formula  space group  case  theory  cell volume per atom [Å3/atom]
triclinic C$_{6}$H$_{3}$F$_{5}$O$_{3}$Se  P-1, no. 2  pressurized to 1.5 GPa  r2SCAN+rVV10  10